Calculations on the lanthanum bismuth gallium oxide LaBiGa2O6 (space group R3, no. 146) with BLYP yield a formation energy of -2.0 eV per atom. With PBEsol, we obtain for Pd2AgRu intermetallic (space group Fm-3m, no. 225) a formation energy of 0.4 eV per atom.